DFT results

According to PBEsol+DMFT, ScMnFeB2 [I-4m2] has a largest paramagnetic-state d-shell local moment at long times of 1.188 μB and a largest unscreened (instantaneous) d-shell local moment of 2.223 μB.
At the PBEsol+DMFT level, HfVCo4 [F-43m] shows a largest paramagnetic-state d-shell local moment at long times of 0.766 μB and a largest unscreened (instantaneous) d-shell local moment of 2.101 μB.
At the PBEsol+DMFT level, VIr2Te6 [C2/m] shows a largest paramagnetic-state d-shell local moment at long times of 2.433 μB and a largest unscreened (instantaneous) d-shell local moment of 2.812 μB.
According to PBEsol+DMFT, epsilon-Fe5Al8 has a largest paramagnetic-state d-shell local moment at long times of 1.260 μB and a largest unscreened (instantaneous) d-shell local moment of 2.028 μB.
At the PBEsol+DMFT level, HfTi3Mn2 (1 0 1) [P4/mmm] (d_slab = 5.7 Å) shows a largest paramagnetic-state d-shell local moment at long times of 3.084 μB and a largest unscreened (instantaneous) d-shell local moment of 3.364 μB.
According to PBEsol+DMFT, a phosphorus-for-carbon substitution in Mn3ZnC [Pm-3m] (14.3% P doping) has a largest paramagnetic-state d-shell local moment at long times of 1.841 μB and a largest unscreened (instantaneous) d-shell local moment of 2.568 μB.
At the PBEsol+DMFT level, Li2PdI6 [P-31m] shows a largest paramagnetic-state d-shell local moment at long times of 0.000 μB and a largest unscreened (instantaneous) d-shell local moment of 0.873 μB.
According to PBEsol+DMFT, O substituting for N in RhCo3N [Pm-3m] (1 in 8) has a largest paramagnetic-state d-shell local moment at long times of 0.904 μB and a largest unscreened (instantaneous) d-shell local moment of 1.656 μB.
According to PBEsol+DMFT, a neutral missing tin atom (site 1 of 4) in ZrMn6GaSn5 [P-6m2] (periodic cell with 39 atoms) has a largest paramagnetic-state d-shell local moment at long times of 3.340 μB and a largest unscreened (instantaneous) d-shell local moment of 3.535 μB.
According to PBEsol+DMFT, Co2Pt5Ni5 [C2/m] has a largest paramagnetic-state d-shell local moment at long times of 1.376 μB and a largest unscreened (instantaneous) d-shell local moment of 1.829 μB.
According to PBEsol+DMFT, Ti2Ni-type Hf2Rh has a largest paramagnetic-state d-shell local moment at long times of 0.006 μB and a largest unscreened (instantaneous) d-shell local moment of 1.241 μB.
According to PBEsol+DMFT, D03 Fe3Ga [Fm-3m] has a largest paramagnetic-state d-shell local moment at long times of 2.353 μB and a largest unscreened (instantaneous) d-shell local moment of 2.630 μB.